Simulation summary

crystal  system  theory  remark  result
InGaZnO₄ (amorphous, quench rate = 3 K/ps)  O atom (bonded to 2 In and 1 Ga at 1.83 to 2.24 Å), pristine structure from quench run 1  r²SCAN with semicore states  such values missed their lab check; a learned potential made the glass  C_Q(¹⁷O) 5.00 MHz
a-InGaZnO (In:Ga:Zn = 1:1:2)  O atom (of a hydroxyl; neighbours Ga at 1.95 Å (which has 4 O), Zn at 2.01 Å (4 O), In at 2.35 Å (5 O); H at 0.981 Å; 0.98 Å from the defect) at interstitial H (charge +1; as a hydroxyl; nearest metals Ga at 2.5 Å, Zn at 2.6 Å, Zn at 2.6 Å, Ga at 2.7 Å and In at 2.7 Å)  LAK on r²SCAN geometries  such values missed their lab check; a learned potential made the glass  C_Q(¹⁷O) -5.93 MHz; quadrupolar asymmetry 0.34
amorphous In₂O₃  O atom (bonded to 4 In; to 3 In without the defect; 3.27 Å from the defect) at interstitial H (charge -1; as a hydroxyl; nearest metals In at 2.4 Å, In at 2.5 Å, In at 2.6 Å, In at 2.8 Å and In at 3.1 Å)  HSE06 on r²SCAN geometries  such values missed their lab check; a learned potential made the glass; the structure isn't a minimum in HSE06; metals trap two of the electrons, and in HSE06 such forms are almost never as stable as charge +1; includes a lasting rearrangement of the glass  C_Q(¹⁷O) 2.74 MHz
amorphous In-Ga mixed oxide with a molar In-to-Ga ratio of 1:1  O atom (bonded to 1 In and 2 Ga; 3.75 Å from the defect) at interstitial H (charge -1; as a hydroxyl; nearest metals Ga at 2.3 Å, In at 2.5 Å, In at 2.8 Å, In at 3.1 Å and In at 3.4 Å)  DFT (r2SCAN)  such values missed their lab check; a learned potential made the glass; metals trap two of the electrons, and in HSE06 such forms are almost never as stable as charge +1; includes a lasting rearrangement of the glass  C_Q(¹⁷O) 4.59 MHz; quadrupolar asymmetry 0.59